Compound & Symmetry & System & Method & Remark & Result \\
\hline
polar orthorhombic (Pca21) HfO2 with Sc on 3.12% of the cation sites and Ta on 3.12% of the cation sites & - & stress-free, one quasi-random Hf30ScTaO64 cell, lowest unconstrained path found for polarization reversal in 32 formula units & r²SCAN & not checked against measurements & polarisation switching barrier 62.9 meV per formula unit \\
the reaction SiFI* → SiF* + I* on Si-terminated C54-TiSi2(111) & - & - & optB88-vdW//rev-vdW-DF2 & the same calculation in rev-vdW-DF2 missed its lab check; the saddle has no imaginary mode on a rigid slab & intrinsic activation energy of the surface step, from the adsorbed reactant 0.40 eV \\
nickel monosilicide (NiSi) & Pnma, orthorhombic & Au_i migration, short axis b, intermediate axis a, long axis c & PBEsol on r2SCAN geometries & not checked against measurements & energy barrier for migration parallel to [010] 2.44 eV; migration energy in the (100) plane 2.68 eV; 3D migration barrier 2.70 eV; formation energy of the highest transition state for Au migration, referenced to bulk Au 4.63 eV \\
diamond-cubic germanium & Fd-3m, cubic & substitutional rhodium impurity (RhGe), -1 charge state, excluding phonon scattering by free carriers & HSE06 (partly with r2SCAN force constants) + T-matrix and Boltzmann transport & the same calculation in r2SCAN missed its lab check on dopants that give free carriers; rough, as its electronic state depends on the k-points; rough, as an atom is too loosely held to be harmonic; the force constants are rough & concentration of defects at which the phonon thermal conductivity at 300 K falls by 10% 6.2e+17 cm⁻³; concentration of defects at which the phonon thermal conductivity at 300 K falls by 50% 3e+19 cm⁻³ \\
Ta((CH3)3CN)(N(CH3)2)3(NH3) adsorbed on N-terminated ε-TaN(10-11) & - & - & optB88-vdW//rev-vdW-DF2 & the same calculation in rev-vdW-DF2 missed its lab check & E_form using solid Ta and CH4, NH3 and H2 gases as references 2.95 eV \\
Si(110), with one H on each top Si atom & - & etch step (*Si)(*SiH)2SiH + NH3(g) → (*Si)(*SiH)SiH(NH2) + *SiH2 (NH3 breaking the Si-Si chain bond), 1.25 nm² cell & r2SCAN+rVV10 & - & length of the new silicon–nitrogen bond in the reaction product 1.72 angstrom; length of the new silicon–hydrogen bond in the reaction product 1.49 angstrom \\
Sc-doped wurtzite GaN (41.7% of cations replaced), dopants in full columns along [0001] & - & unstrained single-domain Ga28Sc20N48 supercell & HSE & not checked against measurements & piezoelectric stress coefficient e33 1.86 C/m²; piezoelectric stress coefficient e31 -0.52 C/m²; piezoelectric stress coefficient e15 -0.23 C/m²; effective e31 of a clamped film -1.56 C/m² \\
aqueous [In(C2HO4)(H2O)6]²⁺ & - & pentagonal bipyramidal, singlet, ligand bound by 1 carboxyl O, protonated at carboxyl O; ligand, in any protonation state: oxalate & ωB97M-V/SMD//B3LYP-D4 with 12 explicit outer waters & - & intrinsic atomic orbital charge summed over the explicit outer waters 0.83 e \\
(101) surface of α-cristobalite SiO2 with a single-silanol density of 4.9 nm⁻² & - & Hf atom (in C9H17HfN2O3; bonded to 2 N and C, and to 2 O of the surface) of the adsorbed product of the step O-Hf(C5H5)(NMe2)2* + O3 → O-Hf(NMe2)2(C5H5O3)* (earlier: HfCp(NMe2)3 binds at O-H and loses NMe2 as HNMe2), coverage = 0.61/nm2 & r2SCAN ΔSCF on r2SCAN+rVV10 geometries & not checked against measurements; the product may have lower forms; less sure for a transition metal in a compound & Hf 4f7/2 BE shift vs. Hf bound to 3 N and 5 C in CpHf(NMe2)3 vapor 1.03 eV; initial-state part of the Hf 4f7/2 shift (relative to Hf bonded to 3 N and 5 C in gaseous HfCp(NMe2)3) 1.43 eV; final-state (screening) part of the Hf 4f7/2 shift (relative to Hf bonded to 3 N and 5 C in gaseous HfCp(NMe2)3) -0.40 eV \\
process InO(g) + e⁻ → In⁺(g) + O(g) + 2e⁻ & - & - & CCSD(T)//ωB97X-D3(BJ) & not checked against measurements & thermodynamic threshold (T = 0 K) 9.04 eV \\
bare RuAl(110) surface & - & intact adsorbed Cr(CO)6, coverage = 1.00/nm2 & r2SCAN on r2SCAN+rVV10 geometries & at best metastable, as a reacted form is lower & work function of the adsorbate-covered surface 5.84 eV \\
amorphous HfO2 with 6.7 OH/nm² & - & inhibitor layer of 1-hexyne (bound by BuCCH + OH* → C6H9* + H2O), 1.19 nm² supercell & optB88-vdW//r2SCAN+rVV10 & r2SCAN+rVV10 missed its lab check on layers' densities and losses; one patch of a glass that a learned potential made & reaction energy per added molecule from 0 to 0.8 per nm² 0.31 eV; reaction energy per added molecule from 0.8 to 1.7 per nm² 0.58 eV; reaction energy per added molecule from 1.7 to 2.5 per nm² 0.56 eV; reaction energy per added molecule from 2.5 to 3.3 per nm² 0.60 eV; reaction energy per added molecule from 3.3 to 4.2 per nm² 0.95 eV \\
bare Ru(0001) slab & - & F atom (bonded to Hf, and to Ru of the surface; one of 3 alike) of intact adsorbed HfF4, coverage = 0.99/nm2 & PBEsol ΔSCF on r2SCAN+rVV10 geometries & its lab check passed, but had no case like this & binding energy of the F 1s photoemission line (zero at the Fermi level, calibrated using one measured line) 684.06 eV \\
clean Re(0001) slab & - & etch step CH3Cl(g) → CH3 (on 3 Re) + Cl (on 3 Re) (CH3Cl breaking its C-Cl bond), 1.05 nm² surface cell & r2SCAN+rVV10 & - & ZPE(TS) − ZPE(adsorbed state) -0.10 eV; difference in zero-point vibrational energy between the transition state and the separated reactants -0.07 eV; zero-point energy contribution to the adsorption energy prior to reaction 0.03 eV; zero-point energy correction to the reaction energy, from separated reactants to product -0.07 eV \\
zinc-blende gallium monoarsenide & F-43m, cubic & arsenic-on-gallium antisite defect (AsGa), spin state with total moment 0 μB for defect charge +2 and 1 μB for defect charge +1 & r²SCAN & from an extrapolated curve; such barriers missed their lab check, and real ones can be far lower & classical barrier to electron trapping by the defect in charge state +2, from configuration-coordinate curves 0.61 eV \\
transition state for the gas-phase ligand-exchange reaction HfCl4 + Si2H6 → HfHCl3 + SiH3SiH2Cl & - & reaction path with spin multiplicity 1 & ωB97X-D3(BJ) & - & r(Hf–Cl) for the bond being broken 2.57 angstrom; Mayer bond order of the breaking Hf–Cl bond 0.52; r(Si–H) for the bond being broken 1.73 angstrom; Mayer bond order of the breaking Si–H bond 0.42; Hf···H separation in the nascent bond 1.93 angstrom; forming-bond Hf-H Mayer BO 0.47 \\